Computed values

Formula  Symmetry  Case  Functional  Remark  ΔHf [eV/atom]
ordered ZnS0.2Se0.8  I-4  -  PBEsol  -  -0.7
In2AlGa5Sb2As6  Fmm2  -  LDA  doubtful: it includes the strain energy of another functional's geometry  -0.2
Mg6Pd5Sn  Immm  -  optPBE-vdW  doubtful: it includes the strain energy of another functional's geometry  -0.6
IrRhIn2  Fm-3m  -  r2SCAN  -  -0.3
CrFe2Rh  I4/mmm  -  OFR2  doubtful: it includes the strain energy of another functional's geometry  0.0
Zr2Pt3Si4  Cmce  -  r2SCAN  -  -0.9
BiIn3Se6  P21/m  -  r2SCAN  -  -0.6
ScCu5  P6/mmm  -  PET-MAD-S 1.6 (machine-learned potential)  -  -0.1
Ti5Rh4Pd  P4/mmm  -  PET-MAD-S 1.6 (machine-learned potential)  -  -0.7
ordered Hf0.5Ti0.5NiSi0.5Ge0.5  Cm  -  r2SCAN  -  -0.8
MnPdPtO6  P312  -  rev-vdW-DF2  -  -1.0
MgLaIrGe2  I-4m2  -  HSE06  doubtful: it includes the strain energy of another functional's geometry  -0.8
Sc2CF2  P-3m1  sheet, 1 layer  r²SCAN+D3(BJ)  -  -2.7
LaAu3Al3  Pmmn  -  PET-OMat-S (machine-learned potential)  -  -0.7
BaLaNO  Pca2_1  -  r2SCAN  -  -2.1
ScOCl  Pmmn  sheet, 1 layer  LDA  doubtful: it includes the strain energy of another functional's geometry  -3.3